DFT-r2SCAN run on U2NiC3 in Pnma, (103) surface finished: work function = 3.38 eV